Computed values

formula & symmetry & theory & result \\
\hline
HgPbCs$_2$F$_6$ & Fm$\bar{3}$m & HSE06 & computed least direct gap 4.29 eV; computed band gap with spin-orbit coupling 3.36 eV; computed least direct gap with spin-orbit coupling 4.19 eV \\
CrY$_6$Ge$_2$S$_{14}$ & P1 & HSE06 & computed least direct gap 1.82 eV \\
Al$_2$ZnGeN$_4$ & I$\bar{4}$2m & GW (G₀W₀@r²SCAN) & computed least direct gap 4.65 eV; quasiparticle weight at valence top 0.79; quasiparticle weight at conduction bottom 0.82; computed band gap with spin-orbit coupling 4.63 eV; computed least direct gap with spin-orbit coupling 4.65 eV \\
KScGeTe3 & P21/m & HSE06 & computed least direct gap 1.28 eV; computed band gap with spin-orbit coupling 1.07 eV; computed least direct gap with spin-orbit coupling 1.09 eV \\